Calculated properties

With r2SCAN, we obtain for pyrochlore ytterbium pyrogermanate a local magnetic moment on Yb of 0.91 μ_B.
Calculations on YAuGa (space group P-6m2, No. 187) with r2SCAN yield a Vzz(Ga) of 8.16 ×10²¹ V/m², an EFG asymmetry (Ga) of 0.00, a Ga NQCC (absolute value) of 33.7 MHz and a highest pure quadrupole resonance frequency of gallium of 16.9 MHz.
With r2SCAN shifted to the HSE06 gap, we obtain for Cs₂AgIrF₆ (space group Fm-3m, No. 225) a photon energy at which the direct absorption coefficient reaches 10 μm⁻¹ of 5.48 eV, a 589 nm absorption coefficient due to k-conserving transitions of 0.00 per μm and an ideal solar cell efficiency for a 0.5 μm thick absorber with direct absorption only of 0.0 %.
Calculations on Cs2AgYCl6 (space group Fm-3m) with r2SCAN+rVV10 yield an enthalpy of formation of -2.23 eV per atom.
With r2SCAN+rVV10 shifted to the HSE06 gap, we obtain for C₂₄H₂₀N₄O₄ (space group P-1, No. 2) a RI (long-wavelength limit) of 1.86, an electronic contribution to the dielectric constant of 3.46, a refractive index at 589 nm of 1.95, a long-wavelength refractive-index anisotropy of 0.547, an optical anisotropy Δn (589 nm) of 0.670 and an Abbe's number of 11.
Calculations on ScPtZn₁₁ (space group C2/m, No. 12) with r2SCAN yield an unscreened Drude plasma frequency ħω_p of 5.17 eV, a minimum Drude plasma frequency over polarization directions of 4.86 eV, a lowest-energy plasmon of 12.74 eV, a plasmonic quality factor −ε1/ε2 at 633 nm of 0.38, an opaque-surface solar absorptance α_sol of 33 % and a T_lum (film thickness 10 nm) of 24 %.
Calculations on InSb₂Te (space group P4/mmm, No. 123) with r2SCAN+rVV10 yield a ρλ along the worst axis of 11.3 ×10⁻¹⁶ Ω m².
Calculations on Cr₄GaAlC₂ (space group P-6m2, No. 187) with r2SCAN yield a chromium 3d density of states at the Fermi energy per eV per chromium atom of 0.82, a gallium 4s density of states at the Fermi energy per eV per gallium atom of 0.018, a gallium 4p density of states at the Fermi energy per eV per gallium atom of 0.075, an aluminum 3p density of states at the Fermi energy per eV per aluminum atom of 0.070 and a carbon 2p density of states at the Fermi energy per eV per carbon atom of 0.090.